rev-vdW-DF2 run on HfTiSnS6 in R-3, +2.25% uniaxial strain along [11-20] finished: elastic strain energy = 3.263 meV per atom, uniaxial stress σ (positive in tension) = 2.218 GPa
hybrid DFT (HSE06) run on tetragonal plumbic oxide in I41/amd, (100) biaxial strain, ε = +2% finished: elastic strain energy = 7.980 meV per atom, half-trace of the in-plane stress tensor (compression negative) = 3.864 GPa
DFT (PBEsol) run on rhombohedral PbPdI6 in R-3m, (0001) biaxial strain, ε = +1.5% finished: elastic strain energy = 1.145 meV per atom, half-trace of the in-plane stress tensor (compression negative) = 0.288 GPa
PET-OMat-S (machine-learned potential) run on Ca2NCl in R-3m, +3% shear strain between [1-100] and [11-20] finished: elastic strain energy = 2.449 meV per atom, τ_shear = 1.343 GPa
rev-vdW-DF2 run on delta-GaSe in P63mc, +2.4% uniaxial strain along [1-100] finished: elastic strain energy = 3.420 meV per atom, uniaxial stress σ (positive in tension) = 1.911 GPa
PET-MAD-S 1.6 (machine-learned potential) run on gamma-tellurium(IV) oxide in P212121, -2% uniaxial strain parallel to [001] finished: elastic strain energy = 0.945 meV per atom, uniaxial stress σ (positive in tension) = -0.995 GPa
PET-OMat-S (machine-learned potential) run on orthorhombic Al6Mn, uniaxial strain ∥ [010]: -2.4%, transverse dimensions constant finished: elastic strain energy = 5.352 meV per atom, uniaxial stress σ (positive in tension) = -4.781 GPa
DFT (r2SCAN) run on tetragonal ordered Ga0.5Al0.5Se in I4/mcm, (001) biaxial strain, ε = +1% finished: elastic strain energy = 0.666 meV per atom, half-trace of the in-plane stress tensor (compression negative) = 0.606 GPa
rev-vdW-DF2 run on niobium trisulphide-I, (001) biaxial strain, ε = -0.8% finished: elastic strain energy = 1.482 meV per atom, half-trace of the in-plane stress tensor (compression negative) = -1.373 GPa
PET-OMAD-S (machine-learned potential) run on trigonal Mg2PbSnSe2Te2 in P3m1, (0001) biaxial strain, ε = -3% finished: elastic strain energy = 11.16 meV per atom, half-trace of the in-plane stress tensor (compression negative) = -1.976 GPa
DFT (r2SCAN) run on trigonal Sn3Ge12Pb in P3m1, +1% uniaxial strain parallel to [11-20] finished: elastic strain energy = 0.601 meV per atom, uniaxial stress σ (positive in tension) = 0.907 GPa
PET-OMat-S (machine-learned potential) run on Ni2Cu4Al in R3m, -2.4% biaxial strain in the (0001) plane finished: elastic strain energy = 12.82 meV per atom, half-trace of the in-plane stress tensor (compression negative) = -7.670 GPa
DFT (r2SCAN) run on orthorhombic ordered Mg0.25Cd0.75Se0.75Te0.25 in Pmm2, +1% biaxial (001) strain at constant perpendicular cell length finished: elastic strain energy = 1.795 meV per atom, half-trace of the in-plane stress tensor (compression negative) = 1.440 GPa
DFT (PBEsol) run on tetragonal sodium bismuth disulfide in I41/amd, uniaxial strain ∥ [110]: +1%, transverse dimensions constant finished: elastic strain energy = 0.708 meV per atom, uniaxial stress σ (positive in tension) = 1.051 GPa
DFT-LDA run on cubic Ni7V in Fm-3m, +3% biaxial (001) strain at constant perpendicular cell length (remark: doubtful) finished: elastic strain energy = 29.50 meV per atom, half-trace of the in-plane stress tensor (compression negative) = 14.22 GPa
PET-OMAD-S (machine-learned potential) run on rhombohedral In2CdSiO6 in R3, +3% uniaxial strain parallel to [0001] finished: elastic strain energy = 6.362 meV per atom, uniaxial stress σ (positive in tension) = 5.998 GPa
BEEF-vdW run on TlSe-type indium(II) telluride, (100) biaxial strain, ε = -1.6% finished: elastic strain energy = 2.310 meV per atom, half-trace of the in-plane stress tensor (compression negative) = -0.664 GPa
DFT (PBEsol) run on monoclinic TaBiBa2O6, +3% biaxial (010) strain at constant perpendicular cell length (remark: doubtful: two programs disagree under PBEsol) finished: elastic strain energy = 24.41 meV per atom
DFT (r2SCAN) run on rhombohedral Ga6InAs3Sb4 in R3m, (0001) biaxial strain, ε = -1% finished: elastic strain energy = 2.299 meV per atom, half-trace of the in-plane stress tensor (compression negative) = -1.319 GPa
DFT (PBEsol) run on orthorhombic TiCu2Se2Te in Imm2, (001) biaxial strain, ε = +1.5% finished: elastic strain energy = 1.557 meV per atom, half-trace of the in-plane stress tensor (compression negative) = 0.815 GPa
SevenNet-l3i5 (machine-learned potential) run on rhombohedral Ni3CoGeSi3 in R3, +3% biaxial (0001) strain at constant perpendicular cell length finished: elastic strain energy = 20.68 meV per atom, half-trace of the in-plane stress tensor (compression negative) = 8.627 GPa
MACE-MPA-0 (machine-learned potential) run on tetragonal Ga2AgPSe2 in I-4m2, (001) biaxial strain, ε = +1% finished: elastic strain energy = 0.999 meV per atom, half-trace of the in-plane stress tensor (compression negative) = 0.659 GPa
PET-OMAD-S+D3(BJ) (machine-learned potential) run on monoclinic C6H10S2 in P21/c, (001) biaxial strain, ε = +0.75% finished: elastic strain energy = 0.067 meV per atom, half-trace of the in-plane stress tensor (compression negative) = 0.125 GPa
MACE-MPA-0 (machine-learned potential) run on cubic stannic sulfide in Fd-3m, strained +3.6% in shear between [001] and [110] finished: elastic strain energy = 3.275 meV per atom, τ_shear = 1.224 GPa